Crystal  System  Functional  Remark  Result
Ru(0001) surface with a 1/4 ML p(2×2) oxygen adlayer in hcp hollow sites  surface Ru atom (bonded to O and 9 Ru, and to 2 C of the adsorbate; 0.9 Å below the adsorbate-free surface's top heavy atom) beside the adsorbed product of the step Ru(dmbd)(CO)3 → C9H9O3Ru* + H* (Ru(dmbd)(CO)3 dissociates at a C-H bond of one of the diene's methyls; dmbd = 2,3-dimethylbutadiene), surface coverage 0.99 nm⁻²  RPBE ΔSCF on r²SCAN+rVV10 geometries  its lab check passed, but had no case like this; the product may have lower forms  core-level Ru 3d5/2 binding energy (from the Fermi level, calibrated to one measured line) 280.18 eV; core-level Ru 3d5/2 binding-energy shift (relative to the substrate's own line) 0.19 eV
clean RuAl(110)  surface Ru atom (bonded to 6 Al and 4 Ru, and to O and Si of the adsorbate; 0.2 Å above the adsorbate-free surface's top heavy atom) beside reacted Si(OEt)4 (split into C6H15O3Si (on Al and Ru) and C2H5O (on Al and Ru)), surface coverage 1.00 nm⁻²  PBEsol ΔSCF on r²SCAN+rVV10 geometries  its lab check passed, but had no case like this; its calibration, in a metal, may not carry over; other products may be lower  core-level Ru 3d5/2 binding energy (from the Fermi level, calibrated to one measured line) 278.99 eV